DFT results

compound & space group & case & theory & computed width of the largest electronic gap close to EF [eV] & computed energy separation between the highest filled and lowest empty states [eV] \\
\hline
GaKSb₄ & Pnma, #62 & Si_Ga center, 1 in every 8 substituted & HSE06 hybrid DFT & 0.525 & 0.000 \\